Calculations on orthorhombic ordered Ga0.2Al0.8Sb (space group Imm2) with r2SCAN+rVV10 yield a calculated density of 4.50 g/cm3, an energy above the lowest-energy combination of other phases of 2 meV per atom and a cohesive energy (E_coh) of 3.42 eV atom⁻¹. With r²SCAN, we obtain for rhombohedral cobalt gallium germanide Co4Ga3Ge (space group R3) a calculated density of 8.82 g/cm3, an energy above the lowest-energy combination of other phases of 50 meV per atom, a cohesive energy (E_coh) of 4.03 eV atom⁻¹ and an electronic density of states at the Fermi level N(E_F) of 0.77 per eV per atom. Calculations on trigonal BiGeTe3 (space group P-31m) with r²SCAN yield a calculated density of 6.15 g/cm3, an energy above the lowest-energy combination of other phases of -37 meV per atom and a cohesive energy (E_coh) of 2.80 eV atom⁻¹. Calculations on Ba2LaBiO6 (space group C2/m) with r²SCAN yield a calculated density of 7.00 g/cm3, an energy above the lowest-energy combination of other phases of -65 meV per atom and a cohesive energy (E_coh) of 5.33 eV atom⁻¹. With r2SCAN+rVV10, we obtain for TlSe-type In0.5Ga0.5Te (space group I4/mcm) a calculated density of 6.12 g/cm3, a cohesive energy (E_coh) of 3.02 eV atom⁻¹ and an electronic density of states at the Fermi level N(E_F) of 0.049 per eV per atom. With r²SCAN, we obtain for rhombohedral barium nitride Ba2N (space group R-3m) a calculated density of 4.49 g/cm3, a cohesive energy (E_coh) of 3.54 eV atom⁻¹ and an electronic density of states at the Fermi level N(E_F) of 0.589 per eV per atom. With r2SCAN+rVV10, we obtain for monoclinic Y6GaTe2S3 (space group C2/m) a calculated density of 5.41 g/cm3, an energy above the lowest-energy combination of other phases of 52 meV per atom, a cohesive energy (E_coh) of 5.41 eV atom⁻¹ and an electronic density of states at the Fermi level N(E_F) of 0.39 per eV per atom. Calculations on iridarsenite (IrAs2) (space group P21/c) with r²SCAN yield a calculated density of 10.73 g/cm3, an energy above the lowest-energy combination of other phases of -116 meV per atom and a cohesive energy (E_coh) of 4.83 eV atom⁻¹. As measured, IrAs2 (P21/c) has a density of 10.9 g/cm³ (iridarsenite, calculated from X-ray cell). Calculations on scheelite SrWO4 (space group I41/a) with r2SCAN+rVV10 yield a calculated density of 6.45 g/cm3, an energy above the lowest-energy combination of other phases of -106 meV per atom and a cohesive energy (E_coh) of 6.55 eV atom⁻¹. Experimentally, it has a density of 6.35 g/cm³ (scheelite, calculated from X-ray cell). With r²SCAN, we obtain for triclinic Ti7Re(CO3)16 (space group P-1) a calculated density of 2.95 g/cm3, an energy above the lowest-energy combination of other phases of 62 meV per atom and a cohesive energy (E_coh) of 6.03 eV atom⁻¹. Calculations on tetragonal strontium niobium vanadium oxide Sr16NbV7O32 (space group P4/mmm) with r2SCAN+U yield a calculated density of 5.19 g/cm3 and an energy above the lowest-energy combination of other phases of -1 meV per atom. With r²SCAN, we obtain for rhombohedral calcium hafnium nitride CaHfN2 (space group R-3m) a calculated density of 7.88 g/cm3 and a cohesive energy (E_coh) of 6.32 eV atom⁻¹.